DFT results

Compound, Symmetry, Functional, Remark, m_h* (harmonic average over directions) [m_e]
arsenopyrite (iron arsenide sulfide), -, PBEsol, doubtful, 1.508
trigonal ordered MoSe0.25Te1.75, P3m1, LDA, -, 1.344